* La6SbTe3S2 in #12: r2SCAN+rVV10 5d orbital population per La atom (occupied states) 2.1, 4f orbital population per La atom (occupied states) 0.2, mean energy of the filled lanthanum 4f states measured from the Fermi level -2.19 eV, 5s orbital population per Sb atom (occupied states) 1.4, mean energy of the filled antimony 5s states measured from the Fermi level -9.40 eV, 5p orbital population per Sb atom (occupied states) 3.6
* CsSb4O6Br in P6/mmm, 121Sb Mössbauer spectrum: r2SCAN+rVV10 Sb IS vs. InSb -2.17 mm/s, quadrupole coupling eQV_zz at the Sb site 13.76 mm/s, principal component of the electric field gradient at the antimony site -31.4 ×10²¹ V/m², EFG asymmetry (Sb) 0.00
* K2NaThF8 in #47: r2SCAN closest F–F contact distance 1.96 angstrom, nearest-neighbour bond length d(Th–F) 2.26 angstrom, nearest-neighbour bond length d(Na–F) 2.32 angstrom, nearest-neighbour bond length d(K–F) 2.65 angstrom
* Sr6ScAl(BO3)6 in #148: r2SCAN hole effective mass in the ab plane 18 mₑ, hole effective mass along [001] 16 mₑ
* Ca3Ir8B6 in Fmmm: r2SCAN plasma frequency 3.09 eV, Fermi velocity v_F (rms) 5.13 ×10⁵ m/s, electrical resistivity times electron MFP 27.4 ×10⁻¹⁶ Ω m², minimum plasma frequency 2.75 eV, maximum plasma energy ħω_p 3.43 eV, ρλ product along the best axis 22.5 ×10⁻¹⁶ Ω m²
* Sr3Ni2Ga9 in #71: r2SCAN nearest-neighbour bond length d(Ni–Ga) 2.42 angstrom, closest Ga–Ga contact distance 2.61 angstrom, nearest-neighbour bond length d(Sr–Ga) 3.17 angstrom
* Sr2CrWO6 in #14: r2SCAN+U Cr quadrupolar coupling magnitude 11.7 MHz, highest nuclear quadrupole resonance frequency of chromium 6.03 MHz, principal component of the electric field gradient at the tungsten site 14.6 ×10²¹ V/m², EFG asymmetry (W) 0.09
* Ni8InSn2 in Immm, 119Sn Mössbauer spectrum: r2SCAN δ(Sn) relative to CaSnO3 or SnO2 1.51 mm/s, ΔE_Q(Sn) 0.74 mm/s, principal component of the electric field gradient at the tin site -8.87 ×10²¹ V/m², EFG asymmetry (Sn) 0.18
* Sc4CuAuC2 in #187: r2SCAN mean atomic volume 16.3 Å³/atom
* Mo12FeSi3 in #47: r2SCAN ΔH_f -0.23 eV atom⁻¹
* Ta8WMo2 in #12: r2SCAN resistivity × MFP, worst axis 9.22 ×10⁻¹⁶ Ω m²
* AgBiCuO4 in Imma: r2SCAN+U DOS at E_F with SOC 0.08 per eV per atom